| Formula | Space group | Functional | Mean intraband plasma frequency [eV] |
|---|---|---|---|
| La2Rh3Cd4O2 | I4/mmm | r2SCAN, from the Fermi surface | 2.44 |
| YRu3Si2 | P6/mmm | r2SCAN, from the Fermi surface | 5.22 |
| YAg4 | I4/m | r2SCAN, from the Fermi surface | 4.51 |
| Cu2Zr2Te5 | P-3m1 | r2SCAN, from the Fermi surface | 1.51 |
| BaPdP | P213 | r2SCAN, from the Fermi surface | 1.53 |
| TaPtTe5 | Cmcm | r2SCAN+rVV10, from the Fermi surface | 3.07 |
| Fe2IrGe | F-43m | r2SCAN, from the Fermi surface | 5.56 |
| Ti7Ru4Cu4 | I4/mmm | r2SCAN, from the Fermi surface | 2.99 |